Formula  Functional  q_Ti (Hirshfeld, product 1) [e]  Length of the newly formed C–Cl bond in the second product [Å]  C-Cl Mayer BO (bond formed, product 2)  Hirshfeld charge at the C center of the second product [e]
gas-phase abstraction Ti(N(CH3)2)2Cl2 + CH3 → Ti(N(CH3)2)2Cl + CH3Cl  ωB97X-D3(BJ)  0.46  1.77  0.97  -0.08